First-principles data

Ga2AlAs3 [P3m1] was studied in HSE06@PBE, where its theoretical smallest direct gap equals 1.728 eV.
TaTi2Al6 [C222] was studied in r2SCAN meta-GGA, where its formation energy per atom equals -0.12 eV per atom.
Within r2SCAN meta-GGA, CoPd [P4/mmm] (spins ferromagnetic) is found to have a mean atomic volume of 13.1 Å^3/atom.
TaTiSi2 [Cmmm] was studied in DFT-LDA, where its formation energy per atom equals -0.45 eV per atom.
Within DFT-LDA, SnGe2O6 [C222] (remark: doubtful: it includes the strain energy of another functional's geometry) is found to have a formation energy per atom of -1.62 eV per atom.
Within r2SCAN meta-GGA, YGaAl2N4 [P-42m] is found to have a theoretical E_gap of 2.29 eV.
Within DFT (PBEsol), MgZnO2 [R3m] (at 6 GPa) is found to have a unit-cell parameter a of 3.188 angstrom, a lattice constant c of 31.07 angstrom, a density ρ of 4.433 g/cm³, an average nearest-neighbour interatomic distance of 1.945 angstrom, a minimum first-shell distance around O of 1.938 angstrom and a longest O bond length in the first coordination shell of 1.955 angstrom.
α-GaPO4 (under biaxial strain of +2.4% in the (0001) plane) was studied in SevenNet-0 (machine-learned potential), where its strain energy equals 3.006 meV per atom and its average in-plane stress (tensile positive) equals 1.419 GPa.
Within DFT (PBEsol), Zn2SeTe [R-3m] is found to have a formation energy per atom of -0.27 eV per atom.
CoNi3Si8 [C2/m] (+0.5% strain applied along the [010] axis) was studied in DFT (PBEsol), where its longest Ni bond length in the first coordination shell equals 2.342 angstrom and its ⟨ε⊥⟩ equals -0.141 %.
Within DFT (PBE), In2Al3PAs4 [Cm] is found to have a me* of 0.07 m0.
Within DFT-LDA, Al2AsSb [R3m] (under biaxial strain of -1.5% in the (0001) plane) is found to have a mean atomic volume of 25.0 Å^3/atom.